Au5Cu2 [C2/c] by HSE03 → DOS within ~0.4 eV of E_F 0.260 states/eV per atom
(1 0 0) LaCoPO surface [P4/nmm], d_slab = 5.8 Å by vdW-DF-C09 → DOS within ~0.2 eV of E_F 0.330 states/eV per atom, largest on-site spin moment 0.001 μB
(0 1 0) YWB4 surface [Pbam], d_slab = 11.6 Å by r²SCAN → surface energy per unit area 2.7 J/m^2
GaAs [P42/mnm], (100) surface, 17.3 Å film by HSE06 → calculated lowest direct bandgap 1.643 eV; vs experimental value: bulk GaAs (sphalerite, F-43m): band gap = 1.42 eV (298 K)
Zr2AuZn [P4/mmm], (110) surface, 6.6 Å film by r²SCAN → surface energy per unit area 1.6 J/m^2
CoAu5 [P4/mmm] by HSE06 → calculated energy gap 0.0 eV
Ni2SiO4 [Fd-3m], Ir dopant on a Si site, substituted fraction x = 1/4 by vdW-DF2 (remark: doubtful: the moment doesn't fit the electron count, so bands are partly filled on this k-mesh) → net spin magnetization integrated over the cell 14.83 μB, largest on-site spin moment 1.514 μB
1T'-TaTe2 [C2/m], Sn dopant on a Te site (site 1 of 3), with 2.78% tin by HSE06+D3(BJ) → DOS within ~0.4 eV of E_F 0.286 states/eV per atom